First-principles data

elementary step *BCl → *B + *Cl on Rh(211) / RPBE//rev-vdW-DF2 (remark: not checked against measurements) / ΔrE for separately adsorbed species -0.60 eV
gas-phase dissociative ionization e⁻ + InMe3(C2H4) → InMe3⁺ + C2H4 + 2 e⁻ / PBE0-D3(BJ)//ωB97X-D3(BJ) (remark: not checked against measurements) / reaction threshold energy from thermochemistry at 0 K 8.17 eV